Calculated properties

| formula | case | method | remark | reaction enthalpy at 298 K [eV] |
|---|---|---|---|---|
| reaction W(C6H6)2(g) + 12/17 (CH3)3CNH2(g) → W(s) + 42/17 chd(g) + 6/17 N2(g) | chd: 1,3-cyclohexadiene | ωB97M-V with measured sublimation enthalpies | this method missed its lab check | -0.85 |
| reaction WOCl4(g) + 2 SiCl4(g) + 7 H2(g) → WSi2(s) + 12 HCl(g) + H2O(g) | - | CCSD(T) with measured sublimation enthalpies and rev-vdW-DF2's formation energy of the solid | - | 5.32 |
| reaction Co(acac)2(g) + 5/3 (CH3)2NNH2(g) → Co(s) + 5/3 CH3NCH2(g) + 5/3 HCN(g) + 4 CO(g) + 13/3 CH4(g) | acac: acetylacetonate | ωB97M-V with measured sublimation enthalpies | this method missed its lab check | 2.47 |
| reaction Sc(Me-amd)Cp2(g) + SiH3CH3(g) → ScSi(s) + 5/2 CpH(g) + 3/2 HCN(g) + 9/4 H2(g) + 1/4 N2(g) + CH4(g) | Me-amd: N,N'-dimethylacetamidinate | ωB97M(2) with measured sublimation enthalpies and rev-vdW-DF2's formation energy of the solid | the same calculation in ωB97M-V missed its lab check | 4.98 |
| reaction Co(iPr-amd)2(g) + Si2H6(g) → CoSi2(s) + 2 HiPr-amd(g) + 2 H2(g) | HiPr-amd: N,N'-diisopropylacetamidine, iPr-amd: N,N'-diisopropylacetamidinate | ωB97M-V with measured sublimation enthalpies and rev-vdW-DF2's formation energy of the solid | this method missed its lab check | -3.14 |
| reaction Ni(Me-amd)2(g) + 3 chd(g) → Ni(s) + 3 C6H6(g) + 2 C2H4(g) + 4 HCN(g) + 6 H2(g) | Me-amd: N,N'-dimethylacetamidinate, chd: 1,3-cyclohexadiene | ωB97M(2) with measured sublimation enthalpies | the same calculation in ωB97M-V missed its lab check | 5.17 |
| the reaction Pt(acac)2(g) + 2 Al(CH3)3(g) → Pt(s) + 2 Al(acac)(CH3)2(g) + 1/2 C2H4(g) + CH4(g) | acac: acetylacetonate | ωB97M-V with measured sublimation enthalpies | this method missed its lab check | -6.38 |
| reaction Cu(hfac)(vtms)(g) + Al(CH3)3(g) → Cu(s) + Al(hfac)(CH3)2(g) + vtms(g) + CH3(g) | hfac: hexafluoroacetylacetonate, vtms: vinyltrimethylsilane, SiC5H12 | ωB97M-V with measured sublimation enthalpies | this method missed its lab check | -0.35 |
| reaction Ti(C6H6)2(g) + 2 SiH2I2(g) → TiSi2(s) + C6H6(g) + 3 C2H2(g) + 2 H2(g) + 4 I(g) | - | ωB97M-V with measured sublimation enthalpies and rev-vdW-DF2's formation energy of the solid | this method missed its lab check | 10.42 |
| heterogeneous reaction Mo(C6H6)2(gas) + 2 SiH2I2(gas) → MoSi2(solid) + C6H6(gas) + 3 C2H2(gas) + 4 HI(gas) | - | ωB97M(2) with measured sublimation enthalpies and rev-vdW-DF2's formation energy of the solid | the same calculation in ωB97M-V missed its lab check | 5.97 |
| the reaction 13 Al(C2H5)3(g) + 5 Ni(CH2CHCH2)2(g) → Ni5Al3(s) + 10 Al(CH2CHCH2)(C2H5)2(g) + 19/2 C2H4(g) + 19/2 C2H6(g) | - | ωB97M(2) with measured sublimation enthalpies and rev-vdW-DF2's formation energy of the solid | the same calculation in ωB97M-V missed its lab check | -1.37 |
| reaction Ir(EtCp)(cod)(g) + 1/2 CH3OH(g) → Ir(s) + cod(g) + EtCpH(g) + 1/2 HCHO(g) | EtCpH: 1-ethylcyclopentadiene, cod: 1,5-cyclooctadiene | ωB97M-V with measured sublimation enthalpies | this method missed its lab check | 0.69 |
| reaction Mo(N(CH3)2)4(g) + 2 CH3OH(g) → Mo(s) + 4 HN(CH3)2(g) + 2 HCHO(g) | - | ωB97M-V with measured sublimation enthalpies | this method missed its lab check | -0.43 |
| reaction 2 NiCp(NO)(g) + 3 AlI3(g) + 21/2 H2(g) → Ni2Al3(s) + 2 CpH(g) + 2 NH3(g) + 2 H2O(g) + 9 HI(g) | - | ωB97M-V with measured sublimation enthalpies and rev-vdW-DF2's formation energy of the solid | this method missed its lab check | -3.93 |
| reaction 4 Al(CH3CH(CH2)CH3)3(g) + 9/2 [Cu(Me-amd)]2(g) → Cu9Al4(s) + 9 HMe-amd(g) + 12 CH3C(CH2)CH3(g) + 3/2 H2(g) | HMe-amd: N,N'-dimethylacetamidine, Me-amd: N,N'-dimethylacetamidinate | CCSD(T) with measured sublimation enthalpies and rev-vdW-DF2's formation energy of the solid | - | 3.18 |
| reaction Ru(dmpd)2(g) + 11 O2(g) → Ru(s) + 8 CO2(g) + 6 CO(g) + 11 H2(g) | dmpd: 2,4-dimethylpentadienyl | ωB97M(2) with measured sublimation enthalpies | the same calculation in ωB97M-V missed its lab check | -39.65 |